DFT results

formula, space group, system, theory, result
Lu1 Pb1 Pd1, P-62m, -, r2SCAN meta-GGA, net magnetic moment 0.00 μB per atom
Ba1 N4 P2, Ima2, -, r2SCAN meta-GGA, bulk modulus 134 GPa
As1 Mn2 O5, C2/c, -, r2SCAN meta-GGA, volume 12.3 Å³ per atom
F6 Lu1 Y1, P-6, -, r2SCAN meta-GGA, formation energy -4.42 eV per atom
F6 Ge1 Rb2, P63mc, -, r2SCAN meta-GGA, net magnetic moment 0.00 μB per atom
Ni4 Sb4 Ti3, P-43m, -, DFT (PBE), volume 18.8 Å³ per atom
pyrite-type SnO2, -, -, HSE06 hybrid DFT, net magnetic moment 0.00 μB per atom
As2 Co2 Th1, P4/nmm, without spin polarization, r2SCAN meta-GGA, volume 16.1 Å³ per atom
costibite CoSbS, -, -, r2SCAN meta-GGA, formation energy -0.36 eV per atom
Ag1 Nb1 Se4 Zn1, P-42m, -, r2SCAN+rVV10, volume 27.9 Å³ per atom
Ge9 Rb4, I4mm, -, r2SCAN meta-GGA, density 3.77 g/cm³; energy above competing phases -8 meV/atom; cohesive energy 3.09 eV/atom
Eu2 Ga1 Ir1, Amm2, -, r2SCAN meta-GGA, density 9.25 g/cm³; cohesive energy 4.15 eV/atom; states at Fermi level 0.87 per eV per atom